DFT results

DFT (r2SCAN) run on amorphous In-Ga-Zn oxide (In:Ga:Zn = 2:3:1), In atom (with a share of the trapped electrons; neighbours O at 2.11, 2.18 and 2.21 Å; nearest metal Ga at 2.63 Å; 3.56 Å from the defect) at interstitial H (charge -1; as a hydroxyl; nearest metals Zn at 2.3 Å, Zn at 2.4 Å, Ga at 2.5 Å, Ga at 2.6 Å and Zn at 2.7 Å) (remark: such values missed their lab check, which had only other elements; a learned potential made the glass; metals trap two of the electrons, and in HSE06 such forms are almost never as stable as charge +1) finished: nuclear quadrupole interaction constant C_Q(¹¹⁵In) = -330 MHz, EFG tensor asymmetry = 0.46
DFT (r2SCAN) run on amorphous indium zinc oxide with an atomic In:Zn ratio of 1:2, In atom (bonded to 6 O at 2.06 to 2.22 Å), defect-free quenched configuration #5 (remark: such values missed their lab check, which had only other elements; a learned potential made the glass) finished: nuclear quadrupole interaction constant C_Q(¹¹⁵In) = -158 MHz, EFG tensor asymmetry = 0.36
HSE06 on r²SCAN geometries run on amorphous In-Ga oxide (In:Ga = 2:1), In atom (bonded to 6 O at 2.12 to 2.33 Å), defect-free, quenched sample 4 (remark: such values missed their lab check, which had only other elements; a learned potential made the glass) finished: nuclear quadrupole interaction constant C_Q(¹¹⁵In) = -139 MHz
HSE06 on r²SCAN geometries run on amorphous 1:1:2 indium-gallium-zinc oxide, In atom (bonded to 6 O; 2.63 Å from the defect) at interstitial H (charge -1; as a hydroxyl; nearest metals Zn at 2.4 Å, In at 2.6 Å, In at 2.7 Å, Ga at 2.9 Å and Zn at 2.9 Å) (remark: such values missed their lab check, which had only other elements; a learned potential made the glass; it may ionize in a larger cell; metals trap two of the electrons, and in HSE06 such forms are almost never as stable as charge +1; includes a lasting rearrangement of the glass; the sign means little, as η is near 1) finished: nuclear quadrupole interaction constant C_Q(¹¹⁵In) = -266 MHz
DFT (r2SCAN) run on amorphous indium gallium oxide with an atomic In:Ga ratio of 3:1, In atom (bonded to 5 O at 2.07 to 2.26 Å) (the lower in coupling of 2 such), defect-free quenched configuration #8 (remark: such values missed their lab check, which had only other elements; a learned potential made the glass) finished: nuclear quadrupole interaction constant C_Q(¹¹⁵In) = -200 MHz, EFG tensor asymmetry = 0.80
DFT (r2SCAN) run on amorphous indium zinc oxide with an atomic In:Zn ratio of 5:1, In atom (bonded to 5 O; 3.50 Å from the defect) at an O vacancy (charge 0; the missing O was bonded to 2 In and 1 Zn; nearest metals In at 1.2 Å, In at 2.1 Å, Zn at 2.2 Å, Zn at 3.1 Å and In at 3.4 Å) (remark: such values missed their lab check, which had only other elements; a learned potential made the glass) finished: nuclear quadrupole interaction constant C_Q(¹¹⁵In) = -228 MHz, EFG tensor asymmetry = 0.55
DFT (r2SCAN) run on amorphous 2:1:2 indium-gallium-zinc oxide, In atom (bonded to 6 O; 3.55 Å from the defect) at interstitial H (charge -1; as H on metal; nearest metals Zn at 1.6 Å, In at 1.9 Å, Ga at 3.4 Å, Zn at 3.5 Å and Zn at 3.5 Å) (remark: such values missed their lab check, which had only other elements; a learned potential made the glass; usually not the lowest form at this charge) finished: nuclear quadrupole interaction constant C_Q(¹¹⁵In) = -297 MHz, EFG tensor asymmetry = 0.68
HSE06 on r²SCAN geometries run on In2O3 in the amorphous state, In atom (bonded to 6 O; 3.70 Å from the defect) at an O vacancy holding two H (charge +2; as one H on metal and a hydroxyl; the missing O was bonded to 3 In; nearest metals In at 2.2 Å, In at 2.3 Å, In at 2.4 Å, In at 3.2 Å and In at 3.2 Å) (remark: such values missed their lab check, which had only other elements; a learned potential made the glass) finished: nuclear quadrupole interaction constant C_Q(¹¹⁵In) = -119 MHz
HSE06 on r²SCAN geometries run on amorphous 1:1:4 indium-gallium-zinc oxide, In atom (bonded to 6 O at 2.13 to 2.34 Å), defect-free quenched configuration #5 (remark: such values missed their lab check, which had only other elements; a learned potential made the glass) finished: nuclear quadrupole interaction constant C_Q(¹¹⁵In) = -112 MHz
HSE06 on r²SCAN geometries run on amorphous In-Ga-Zn oxide (In:Ga:Zn = 2:1:3), In atom (bonded to 5 O; 2.69 Å from the defect) at interstitial H (charge +1; as a hydroxyl; nearest metals Zn at 2.4 Å, In at 2.7 Å, In at 2.7 Å, Zn at 2.9 Å and Zn at 3.0 Å) (remark: such values missed their lab check, which had only other elements; a learned potential made the glass) finished: nuclear quadrupole interaction constant C_Q(¹¹⁵In) = -204 MHz
LAK on r²SCAN geometries run on amorphous 3:1:1 indium-gallium-zinc oxide, In atom (bonded to 6 O; to 5 O without the defect; 3.71 Å from the defect) at an O vacancy holding one H (charge -1; as H on metal; the missing O was bonded to 2 In and 2 Zn; nearest metals Zn at 1.7 Å, In at 1.9 Å, Zn at 2.2 Å, In at 2.4 Å and Zn at 3.3 Å) (remark: such values missed their lab check, which had only other elements; a learned potential made the glass; it may ionize in a larger cell; metals trap two of the electrons, and in HSE06 such forms are almost never as stable as charge +1) finished: nuclear quadrupole interaction constant C_Q(¹¹⁵In) = 311 MHz
DFT (r2SCAN) run on amorphous indium zinc oxide with an atomic In:Zn ratio of 1:3, In atom (bonded to 6 O at 2.14 to 2.32 Å), defect-free quenched configuration #7 (remark: such values missed their lab check, which had only other elements; a learned potential made the glass) finished: nuclear quadrupole interaction constant C_Q(¹¹⁵In) = 86 MHz, EFG tensor asymmetry = 0.46